Relaxed structures from a DFT study of CH2C(O)CHCCH adsorbed on Al/Ru-terminated RuAl(110)

They can include metastable forms and reference structures, such as a clean host or a free molecule. Learned potentials proposed many of the starting structures, and made any amorphous part.

A slab (Al32C5H4ORu32), relaxed in rev-vdW-DF2 with the first 32 atoms held:
74
Lattice="10.3674 0 0 -3.4558 9.7744 0 0 0 22.5" pbc="T T F"
Ru 0.864 1.222 6
Al 3.456 1.222 6
Ru 6.048 1.222 6
Al 8.639 1.222 6
Al 0 3.665 6
Ru 2.592 3.665 6
Al 5.184 3.665 6
Ru 7.776 3.665 6
Ru -0.864 6.109 6
Al 1.728 6.109 6
Ru 4.32 6.109 6
Al 6.912 6.109 6
Al -1.728 8.553 6
Ru 0.864 8.553 6
Al 3.456 8.553 6
Ru 6.048 8.553 6
Al 0 0 8.116
Ru 2.592 0 8.116
Al 5.184 0 8.116
Ru 7.776 0 8.116
Ru -0.864 2.444 8.116
Al 1.728 2.444 8.116
Ru 4.32 2.444 8.116
Al 6.912 2.444 8.116
Al -1.728 4.887 8.116
Ru 0.864 4.887 8.116
Al 3.456 4.887 8.116
Ru 6.048 4.887 8.116
Ru -2.592 7.331 8.116
Al 0 7.331 8.116
Ru 2.592 7.331 8.116
Al 5.184 7.331 8.116
Ru 0.864 1.223 10.219
Al 3.454 1.234 10.164
Ru 6.04 1.199 10.197
Al 8.663 1.225 10.186
Ru 2.592 3.673 10.235
Al 5.191 3.657 10.242
Ru -0.857 6.115 10.206
Al 1.731 6.131 10.188
Ru 4.331 6.08 10.239
Al 6.91 6.103 10.185
Al 3.444 8.525 10.218
Ru 6.031 8.549 10.21
Al -1.736 8.559 10.227
Ru 0.853 8.56 10.2
Al -0.004 3.644 10.256
Ru 7.786 3.677 10.265
Al 6.936 2.349 12.171
Ru 2.676 0.118 12.283
Al 1.668 2.514 12.349
Al -1.628 4.902 12.336
Al 3.442 4.92 12.33
Ru 0.898 4.99 12.275
Ru 2.507 7.324 12.323
Ru 7.67 7.303 12.26
Al -0.104 7.419 12.324
Al 1.806 9.75 12.32
Ru 4.412 9.765 12.265
Ru 4.284 2.412 12.414
Al 5.076 7.346 12.361
Al -3.35 9.754 12.358
Ru 9.525 2.378 12.481
Ru 6.042 4.937 12.46
C 5.735 3.214 13.715
C 4.602 4.016 13.858
O 7.947 4.703 14.007
C 6.887 2.649 14.401
C 8.099 3.399 14.367
C -0.96 2.888 14.648
H 4.192 4.316 14.83
H 6.825 1.692 14.927
H -0.235 3.627 14.994
H 9.449 1.932 15.18

A slab (Al32C5H4ORu32), relaxed in rev-vdW-DF2 with the first 32 atoms held:
74
Lattice="10.3674 0 0 -3.4558 9.7744 0 0 0 22.5" pbc="T T F"
Ru 0.864 1.222 6
Al 3.456 1.222 6
Ru 6.048 1.222 6
Al 8.639 1.222 6
Al 0 3.665 6
Ru 2.592 3.665 6
Al 5.184 3.665 6
Ru 7.776 3.665 6
Ru -0.864 6.109 6
Al 1.728 6.109 6
Ru 4.32 6.109 6
Al 6.912 6.109 6
Al -1.728 8.553 6
Ru 0.864 8.553 6
Al 3.456 8.553 6
Ru 6.048 8.553 6
Al 0 0 8.116
Ru 2.592 0 8.116
Al 5.184 0 8.116
Ru 7.776 0 8.116
Ru -0.864 2.444 8.116
Al 1.728 2.444 8.116
Ru 4.32 2.444 8.116
Al 6.912 2.444 8.116
Al -1.728 4.887 8.116
Ru 0.864 4.887 8.116
Al 3.456 4.887 8.116
Ru 6.048 4.887 8.116
Ru -2.592 7.331 8.116
Al 0 7.331 8.116
Ru 2.592 7.331 8.116
Al 5.184 7.331 8.116
Ru 0.878 1.218 10.229
Ru 6.045 1.215 10.213
Al 8.638 1.212 10.209
Al -0.014 3.67 10.202
Al 5.19 3.651 10.177
Ru 7.769 3.667 10.198
Ru -0.857 6.101 10.204
Ru 4.335 6.118 10.192
Al 6.926 6.122 10.206
Al 3.455 8.547 10.185
Ru 6.044 8.546 10.197
Al -1.723 8.559 10.218
Ru 0.863 8.555 10.219
Al 3.471 1.231 10.277
Ru 2.597 3.651 10.276
Al 1.73 6.114 10.257
Al 3.574 4.886 12.223
Al 10.316 0.01 12.32
Al 6.946 2.361 12.338
Al 1.533 2.502 12.338
Ru 9.414 2.47 12.279
Ru 6.113 4.841 12.255
Al -1.719 4.927 12.342
Al 5.202 7.27 12.35
Al -0.045 7.374 12.282
Ru 7.759 7.352 12.301
Al 1.745 9.749 12.302
Ru 4.31 9.679 12.289
Ru 2.591 0.006 12.361
Ru 0.852 4.931 12.438
Ru 2.59 7.296 12.431
Ru 4.482 2.443 12.498
O 2.167 1.675 13.894
C 2.196 4.648 13.946
C 1.955 6.028 13.942
C 3.292 2.368 14.278
C 3.24 3.819 14.404
C 4.487 1.677 14.617
H 4.41 0.606 14.817
H 1.598 6.581 14.825
H 4.01 4.256 15.053
H 5.241 2.204 15.206

A slab (Al32C5H4ORu32), relaxed in rev-vdW-DF2 with the first 32 atoms held:
74
Lattice="10.3674 0 0 -3.4558 9.7744 0 0 0 22.5" pbc="T T F"
Ru 0.864 1.222 6
Al 3.456 1.222 6
Ru 6.048 1.222 6
Al 8.639 1.222 6
Al 0 3.665 6
Ru 2.592 3.665 6
Al 5.184 3.665 6
Ru 7.776 3.665 6
Ru -0.864 6.109 6
Al 1.728 6.109 6
Ru 4.32 6.109 6
Al 6.912 6.109 6
Al -1.728 8.553 6
Ru 0.864 8.553 6
Al 3.456 8.553 6
Ru 6.048 8.553 6
Al 0 0 8.116
Ru 2.592 0 8.116
Al 5.184 0 8.116
Ru 7.776 0 8.116
Ru -0.864 2.444 8.116
Al 1.728 2.444 8.116
Ru 4.32 2.444 8.116
Al 6.912 2.444 8.116
Al -1.728 4.887 8.116
Ru 0.864 4.887 8.116
Al 3.456 4.887 8.116
Ru 6.048 4.887 8.116
Ru -2.592 7.331 8.116
Al 0 7.331 8.116
Ru 2.592 7.331 8.116
Al 5.184 7.331 8.116
Ru 0.883 1.218 10.206
Al 3.462 1.24 10.206
Ru 6.061 1.209 10.204
Al 8.649 1.231 10.197
Al -0.019 3.644 10.201
Al 5.167 3.636 10.181
Ru 2.571 3.675 10.216
Ru 7.763 3.68 10.239
Ru 4.311 6.092 10.226
Al 6.913 6.121 10.236
Al 1.724 6.151 10.2
Al -1.728 8.541 10.219
Al 3.442 8.538 10.215
Ru 0.853 8.579 10.194
Ru 6.062 8.564 10.215
Ru -0.882 6.097 10.3
Ru 0.923 4.845 12.242
Al 5.174 7.396 12.235
Ru 2.63 0.017 12.291
Ru 7.771 0.044 12.277
Ru -0.837 2.394 12.309
Ru 4.321 2.416 12.29
Al 6.914 2.438 12.334
Ru 6.055 4.858 12.326
Al 0.053 7.363 12.298
Al -3.427 9.749 12.329
Al 1.74 9.751 12.325
Al 1.743 2.424 12.363
Al 3.488 4.859 12.398
Ru 2.615 7.296 12.377
Al -1.666 4.807 12.473
Ru 7.737 7.331 12.457
C 5.036 5.845 13.806
C 3.898 6.636 13.898
O -1.716 5.951 14.043
C 7.399 6.424 14.344
C 6.284 5.446 14.383
C 7.341 7.824 14.623
H 3.651 7.064 14.884
H 6.393 8.228 14.987
H -2.13 8.317 15.001
H 6.356 4.632 15.113

A slab (Al32C5H4ORu32), relaxed in rev-vdW-DF2 with the first 32 atoms held:
74
Lattice="10.3674 0 0 -3.4558 9.7744 0 0 0 22.5" pbc="T T F"
Ru 0.864 1.222 6
Al 3.456 1.222 6
Ru 6.048 1.222 6
Al 8.639 1.222 6
Al 0 3.665 6
Ru 2.592 3.665 6
Al 5.184 3.665 6
Ru 7.776 3.665 6
Ru -0.864 6.109 6
Al 1.728 6.109 6
Ru 4.32 6.109 6
Al 6.912 6.109 6
Al -1.728 8.553 6
Ru 0.864 8.553 6
Al 3.456 8.553 6
Ru 6.048 8.553 6
Al 0 0 8.116
Ru 2.592 0 8.116
Al 5.184 0 8.116
Ru 7.776 0 8.116
Ru -0.864 2.444 8.116
Al 1.728 2.444 8.116
Ru 4.32 2.444 8.116
Al 6.912 2.444 8.116
Al -1.728 4.887 8.116
Ru 0.864 4.887 8.116
Al 3.456 4.887 8.116
Ru 6.048 4.887 8.116
Ru -2.592 7.331 8.116
Al 0 7.331 8.116
Ru 2.592 7.331 8.116
Al 5.184 7.331 8.116
Ru 0.861 1.223 10.219
Al -0.004 3.659 10.217
Ru 2.603 3.662 10.204
Al 5.175 3.676 10.202
Ru 7.784 3.654 10.229
Ru -0.859 6.116 10.197
Al 1.721 6.091 10.206
Ru 4.316 6.114 10.199
Al 6.921 6.114 10.209
Ru 0.861 8.535 10.191
Al -1.723 8.556 10.186
Al 3.472 8.552 10.177
Ru 6.052 8.558 10.213
Al 3.452 1.218 10.258
Ru 6.063 1.222 10.276
Al 8.636 1.205 10.277
Al 1.767 9.662 12.222
Al 1.675 2.471 12.282
Al 6.793 2.607 12.338
Ru 0.84 4.895 12.3
Al 3.422 4.864 12.342
Al 8.613 4.935 12.319
Ru 5.994 4.964 12.279
Al 0.063 7.333 12.35
Ru 2.657 7.284 12.256
Al 5.272 7.327 12.338
Ru -2.506 7.373 12.29
Al -3.426 9.768 12.301
Ru 2.625 0.012 12.431
Ru 4.278 2.439 12.441
Ru 9.5 2.445 12.36
Ru 4.374 9.624 12.499
C 3.621 1.025 13.94
C 5.001 1.264 13.945
O 7.788 2.289 13.893
C 7.516 0.997 14.279
C 6.133 0.557 14.402
C 8.57 0.104 14.612
H 9.553 0.537 14.81
H 2.981 1.168 14.826
H 2.523 9.459 15.05
H 4.875 8.992 15.203

A slab (Al32C5H4ORu32), relaxed in rev-vdW-DF2 with the first 32 atoms held:
74
Lattice="10.3674 0 0 -3.4558 9.7744 0 0 0 22.5" pbc="T T F"
Ru 0.864 1.222 6
Al 3.456 1.222 6
Ru 6.048 1.222 6
Al 8.639 1.222 6
Al 0 3.665 6
Ru 2.592 3.665 6
Al 5.184 3.665 6
Ru 7.776 3.665 6
Ru -0.864 6.109 6
Al 1.728 6.109 6
Ru 4.32 6.109 6
Al 6.912 6.109 6
Al -1.728 8.553 6
Ru 0.864 8.553 6
Al 3.456 8.553 6
Ru 6.048 8.553 6
Al 0 0 8.116
Ru 2.592 0 8.116
Al 5.184 0 8.116
Ru 7.776 0 8.116
Ru -0.864 2.444 8.116
Al 1.728 2.444 8.116
Ru 4.32 2.444 8.116
Al 6.912 2.444 8.116
Al -1.728 4.887 8.116
Ru 0.864 4.887 8.116
Al 3.456 4.887 8.116
Ru 6.048 4.887 8.116
Ru -2.592 7.331 8.116
Al 0 7.331 8.116
Ru 2.592 7.331 8.116
Al 5.184 7.331 8.116
Ru 0.846 1.236 10.214
Al 3.446 1.205 10.208
Al 8.621 1.185 10.217
Ru 2.603 3.641 10.21
Al 0.006 3.696 10.181
Al 5.185 3.665 10.246
Ru -0.866 6.13 10.196
Al 1.728 6.092 10.207
Ru 4.328 6.108 10.22
Al 6.914 6.1 10.211
Ru 0.874 8.538 10.21
Ru 6.075 8.535 10.201
Al -1.714 8.571 10.203
Al 3.478 8.551 10.201
Ru 6.041 1.215 10.256
Ru 7.766 3.671 10.273
Ru -0.732 2.429 12.235
Al 1.796 2.425 12.339
Al -1.711 4.922 12.325
Ru 0.832 4.867 12.311
Al 3.387 4.928 12.269
Ru -2.555 7.34 12.28
Ru 2.566 7.348 12.277
Al 5.186 7.331 12.303
Ru -0.89 9.743 12.296
Al 6.88 9.741 12.332
Al 7.062 2.409 12.365
Ru 4.331 2.488 12.394
Ru 5.968 4.96 12.435
Al 0.009 7.316 12.359
Ru 4.27 9.713 12.374
Al 1.663 9.768 12.38
C 5.516 1.652 13.834
O 7.192 3.728 13.849
C 6.623 0.814 13.892
C 5.928 4.001 14.341
C 5.012 2.854 14.435
C 5.689 5.372 14.643
H 7.109 0.689 14.876
H 6.529 5.979 14.986
H 4.716 5.638 15.062
H 4.2 2.89 15.166
